DFT results

1. Ti2MnIr2NiAl2 (P-4m2): LDA density of states within about 0.2 eV of the Fermi level 0.439 states/eV per atom
2. ordered Ti0.75Zr0.25C (Cmmm): PBEsol density of states within about 0.2 eV of the Fermi level 0.154 states/eV per atom
3. Mn2Fe5Ga (I4/mmm): optB88-vdW density of states within about 0.2 eV of the Fermi level 1.213 states/eV per atom, spin polarisation near the Fermi level 37.19 %, largest spin moment on one atom 2.407 μB
4. CeZnIn (P63/mmc): mBEEF density of states within about 0.2 eV of the Fermi level 1.330 states/eV per atom, spin polarisation near the Fermi level 62.62 %, largest spin moment on one atom 1.125 μB
5. TaMo3Ir2Co2 (Fmm2): r2SCAN+rVV10 density of states within about 0.2 eV of the Fermi level 0.685 states/eV per atom
6. CoAu3 (I4/mmm): PBEsol (remark: not the ground state) density of states within about 0.2 eV of the Fermi level 1.255 states/eV per atom, mean Fermi velocity 2.384 10⁵ m/s, spin polarisation near the Fermi level -75.89 %, largest spin moment on one atom 1.768 μB, magnetocrystalline anisotropy (positive for an easy axis) 0.057 meV/atom, magnetocrystalline anisotropy per volume (positive for an easy axis) 0.585 MJ/m³
7. Au2Si (Fm-3m): HSE06 density of states within about 0.2 eV of the Fermi level 0.304 states/eV per atom, mean Fermi velocity 13.88 10⁵ m/s
8. InY2Pd3 (P4/mmm): r2SCAN (remark: doubtful: the k-mesh, or the interpolation on it, may be too coarse) density of states within about 0.2 eV of the Fermi level 0.498 states/eV per atom
9. In7Te (Fm-3m), +1.5% uniaxial strain along [110], other dimensions held: r2SCAN+SOC (remark: doubtful: the k-mesh, or the interpolation on it, may be too coarse) density of states within about 0.2 eV of the Fermi level 0.359 states/eV per atom
10. Nb6Ga2C (I4/mmm): optPBE-vdW density of states within about 0.2 eV of the Fermi level 0.695 states/eV per atom
11. CoWAs2 (P63/mmc): PBEsol density of states within about 0.2 eV of the Fermi level 0.507 states/eV per atom, shear modulus (Hill average) 106.1 GPa, Young's modulus (Hill average) 270.9 GPa, elastic constant C11 293.8 GPa, elastic constant C12 135.0 GPa, elastic constant C13 153.8 GPa
12. TaNiGe (P4/nmm): r2SCAN density of states within about 0.2 eV of the Fermi level 0.755 states/eV per atom, energy relative to the Pnma structure 58.06 meV/atom